According to optB88-vdW//rev-vdW-DF2, the CHCHC/Rh(211) adsorption system (remark: the same calculation in rev-vdW-DF2 missed its lab check) has an E_f (vs. CH₄(g), H₂(g)) of 2.50 eV. According to r2SCAN, O-site N in amorphous In-Ga mixed oxide ([In]:[Ga] = 1:5) (at an O site with original Ga–O bond lengths of 1.84, 1.90 and 1.98 Å, EF at the CBM, referenced to ½N₂ and ½O₂) (remark: a learned potential made the glass; not checked against measurements, and a related check on crystals missed; one site in one model) has a ΔEf (charge +1) of 5.37 eV. At the RPBE//rev-vdW-DF2 level, CH₃CCHCCH₃ adsorbed on the Co/Si-terminated CoSi(100) surface (remark: the same calculation in rev-vdW-DF2 missed its lab check) shows an E_f (vs. CH₄(g), H₂(g)) of 6.25 eV. At the r²SCAN+rVV10//rev-vdW-DF2 level, the Mo(CH₃)Cl₂/Mo(110) adsorption system (remark: the same calculation in rev-vdW-DF2 missed its lab check; some starts fell apart, so it may be short-lived) shows an E_f (vs. Mo(s), CH₄(g), HCl(g), H₂(g)) of -2.68 eV. At the HSE06 level, nitrogen incorporated in place of oxygen in an amorphous InGaZnO₄ network quenched at 270 kelvin per picosecond (Fermi level at the conduction band edge, reference states ½N₂ and ½O₂, oxygen site with original nearest neighbors Ga (1.82 Å) and In (2.14, 2.32 Å)) (remark: a learned potential made the glass; not checked against measurements, and a related check on crystals missed; a single hole may be bound too weakly; one site in one model) shows a ΔEf (charge 0) of 4.56 eV. At the optB88-vdW//rev-vdW-DF2 level, BC adsorbed on Al-terminated RuAl(100) (remark: the same calculation in rev-vdW-DF2 missed its lab check) shows a formation energy (gas-phase references: BH₃, CH₄, H₂) of 1.78 eV. At the HSE06 level, O interstitial in amorphous In-Ga-O (In:Ga = 2:1) (site with a peroxide configuration at q = 0, O–Ga = 1.86 Å and O–In = 2.17 Å on one O, O–In = 2.22 and 2.52 Å on the other, EF at the CBM, referenced to ½O₂) (remark: a learned potential made the glass; not checked against measurements, and a related check on crystals missed; one site in one model; includes a lasting rearrangement of the glass) shows a ΔEf (charge -2) of -0.99 eV. According to RPBE//rev-vdW-DF2, the Ir(CH₂CHCHCH₂)/Ir(111) adsorption system (remark: the same calculation in rev-vdW-DF2 missed its lab check) has a formation energy with Ir(s), CH₄(g) and H₂(g) as reference states of 4.73 eV. At the HSE06 level, molecular N₂ trapped interstitially in an amorphous In/Ga/Zn oxide, In:Ga:Zn = 2:1:1 (void-adjacent site where it sits as molecular N₂ in charge state 0, neither N bonded to a metal, EF at the CBM, relative to N₂ gas) (remark: a learned potential made the glass; not checked against measurements; without dispersion; one site in one model) shows a ΔEf (charge 0) of 1.46 eV. According to r2SCAN, a near-interface hydrogen interstitial in HfO₂/SiO₂/strained Si₀.₇₅Ge₀.₂₅(001) (lattice-matched in plane to Si) (1.6 Å into the amorphous SiO2 from interface 1, the upper (001) face of Si0.75Ge0.25 against SiO2, bonded to 1 O at charge +1, bonded to 1 Si at charge -1, Fermi level at the VBM of Si0.75Ge0.25, against H2 molecules) (remark: one site in one model; not checked against measurements) has a ΔEf, charge state -1 of 0.77 eV. According to rev-vdW-DF2, the SiOH/Ru(101̄5) adsorption system (remark: this method missed its lab check) has a formation energy (gas-phase references: H₂O, SiH₄, H₂) of -3.31 eV. At the HISS level, Cl interstitial in amorphous In-Ga-Zn-O (In:Ga:Zn = 5:1:6) (at a site where it rests at charge -1 as a chloride ion, with Cl bonded to Zn at 2.32 Å, Zn at 2.38 Å, In at 2.97 Å, Fermi level at the conduction band minimum, against ½Cl2) (remark: a learned potential made the glass; not checked against measurements; one site in one model) shows a ΔEf (charge -1) of -0.89 eV. According to DD-PBE0, a single N-for-O substitution in an amorphous oxide with cation composition In:Ga:Zn = 4:2:3 (O site, bond lengths before defect formation: 1.83 Å to Ga, 2.03 Å to Zn, 2.18 Å to In, εF at CBM, vs. ½N₂ and ½O₂) (remark: a learned potential made the glass; not checked against measurements, and a related check on crystals missed; one site in one model) has a ΔEf (charge +1) of 5.44 eV and a ΔEf (charge -1) of 3.72 eV. According to optB88-vdW//rev-vdW-DF2, the CCCHCHCHO/Cu(111) adsorption system (remark: the same calculation in rev-vdW-DF2 missed its lab check) has a formation energy (gas-phase references: CH₄, H₂O, H₂) of 7.78 eV. At the HSE06 level, O-site F in amorphous In-Ga mixed oxide ([In]:[Ga] = 1:1) (at an O site with original bond lengths of 1.90 and 1.92 Å (Ga–O) and 2.24 Å (In–O), EF at the CBM, relative to ½F₂ and ½O₂) (remark: a learned potential made the glass; not checked against measurements; one site in one model; may include the glass's own relaxation) shows a ΔEf (charge +1) of -0.82 eV and a ΔEf (charge -1) of 0.56 eV. At the r²SCAN+rVV10//rev-vdW-DF2 level, CH₃CO adsorbed on δ-Ni₂Si(100) (b < a < c setting) with Ni termination (remark: the same calculation in rev-vdW-DF2 missed its lab check) shows a formation energy (gas-phase references: CH₄, H₂O, H₂) of 1.78 eV. According to rev-vdW-DF2, Al(CH3)2BrCl adsorbed on Al/Sc-terminated Al3Sc(111) (remark: this method missed its lab check) has a formation energy relative to Al(s), HBr(g), CH₄(g), HCl(g) and H₂(g) of -2.73 eV. According to RPBE//rev-vdW-DF2, cyclo[C(CH₂CH₃)(SiCl₂)CHCHCHCH](ads) on NiSi₂(111), Si-terminated (remark: the same calculation in rev-vdW-DF2 missed its lab check) has a formation energy relative to CH₄(g), SiH₄(g), HCl(g) and H₂(g) of 7.05 eV. At the r2SCAN level, an O vacancy near the interface of amorphous Al2O3 on amorphous SiO2 (0.1 Å into the amorphous SiO2 from interface 2, at a site bonded to 1 Al + 1 Si, Fermi level at the VBM of amorphous Al2O3, against O2 molecules) (remark: one site in one model; includes a wider rearrangement of the stack; not checked against measurements) shows a ΔEf, charge state +1 of 4.85 eV. According to r²SCAN+rVV10//rev-vdW-DF2, BO* on Si-terminated NbSi₂(101̄2) (remark: the same calculation in rev-vdW-DF2 missed its lab check) has a formation energy (gas-phase references: BH₃, H₂O, H₂) of -1.89 eV. According to r²SCAN+rVV10//rev-vdW-DF2, Al(N(CH3)2) adsorbed on Al-terminated Al3Ta(110) (remark: the same calculation in rev-vdW-DF2 missed its lab check) has an E_f (vs. Al(s), CH₄(g), NH₃(g), H₂(g)) of 1.50 eV. At the r2SCAN level, incorporated water (one molecule, as H2O or two hydroxyls) in amorphous In-Ga-Zn-O with [In]:[Ga]:[Zn] = 2:1:3 (at a site beside a void where it rests at charge 0 as two hydroxyls, with O bonded to Zn at 1.97 Å, Zn at 2.08 Å, In at 2.26 Å, and O bonded to Ga at 1.84 Å, Zn at 2.04 Å, Fermi level at the conduction band minimum, against water vapour) (remark: a learned potential made the glass; not checked against measurements, and a related check on crystals missed; without dispersion; one site in one model) shows a ΔEf (charge 0) of -1.07 eV. At the optB88-vdW//rev-vdW-DF2 level, the Ni(NO)/Ni(111) adsorption system (remark: the same calculation in rev-vdW-DF2 missed its lab check; a ligand is bound by another atom than usual) shows an E_f (vs. Ni(s), NH₃(g), H₂O(g), H₂(g)) of 2.63 eV. According to RPBE//rev-vdW-DF2, Mo((CH3)3CN) adsorbed on Si-terminated hexagonal MoSi2(10-11) (remark: the same calculation in rev-vdW-DF2 missed its lab check) has an E_f (vs. Mo(s), CH₄(g), NH₃(g), H₂(g)) of 3.86 eV. According to HISS, F on O's site in amorphous In-Zn oxide (In:Zn = 5:1) (at an O site originally bonded to Zn at 2.07 Å, In at 2.16 Å, In at 2.19 Å, In at 2.33 Å, Fermi level at the conduction band minimum, against ½F2 and ½O2) (remark: a learned potential made the glass; not checked against measurements; one site in one model) has a ΔEf (charge +1) of -0.96 eV. At the HISS level, O interstitial in amorphous Ga-Zn-O (Ga:Zn = 5:1) (at a site where it rests at charge 0 as a peroxide ion, with O bonded to Zn at 2.05 Å, Ga at 2.11 Å, Ga at 2.34 Å, and O bonded to Ga at 1.83 Å, Fermi level at the conduction band minimum, against ½O2) (remark: a learned potential made the glass; not checked against measurements, and a related check on crystals missed; one site in one model) shows a ΔEf (charge 0) of 1.18 eV and a ΔEf (charge -2) of -2.88 eV. According to DD-PBE0, O-site F in amorphous In-Zn mixed oxide ([In]:[Zn] = 1:2) (fourfold oxygen site, bonds before substitution 1.92, 1.99 and 2.08 Å to Zn and 2.10 Å to In, εF at the CBM, ½F₂ and ½O₂ as references) (remark: a learned potential made the glass; not checked against measurements; one site in one model) has a ΔEf (charge -1) of 0.63 eV. At the r2SCAN level, interstitial H near the interface of HfO2/SiO2 on Si(110) (2.7 Å into the amorphous SiO2 from interface 4, the lower (110) face of Si against SiO2, bonded to 1 O at charge +1, bonded to 1 H at charge -1, Fermi level at the VBM of Si, against H2 molecules) (remark: one site in one model; its depth differs with its charge; not checked against measurements) shows a ΔEf, charge state +1 of 0.61 eV. According to r2SCAN, oxygen vacancy (V_O) in the vicinity of the Si₄O₅N₂/Si(001) interface (0.3 Å from interface 1 on the amorphous Si₄O₅N₂ side, bonded to 2 Si atoms, EF at the valence-band top of Si, relative to molecular O₂) (remark: one site in one model; not checked against measurements) has a ΔEf, charge state 0 of 4.76 eV. At the rev-vdW-DF2 level, Mo(NH2)Cl adsorbed on Mo/N-terminated β-Mo2N(001) (remark: this method missed its lab check; the program warned about an electronic state) shows an E_f (vs. Mo(s), HCl(g), NH₃(g), H₂(g)) of -2.10 eV. According to RPBE//rev-vdW-DF2, Ti(CH2)Cl3 adsorbed on N/Ti-terminated TiN(100) (remark: the same calculation in rev-vdW-DF2 missed its lab check) has an E_f (vs. Ti(s), CH₄(g), HCl(g), H₂(g)) of -3.77 eV. According to r2SCAN, Cl on O's site in amorphous In-Ga-Zn oxide (In:Ga:Zn = 10:1:1) (at an O site originally bonded to In at 2.08 Å, Zn at 2.09 Å, In at 2.11 Å, In at 2.52 Å, Fermi level at the conduction band minimum, against ½Cl2 and ½O2) (remark: a learned potential made the glass; not checked against measurements; one site in one model; may include the glass's own relaxation) has a ΔEf (charge +1) of 0.65 eV.